First-principles data

DFT-r2SCAN gives Zr8N2O (010) [C2/m] (slab thickness = 11.5 Å) a surface formation energy of 2.15 J/m^2.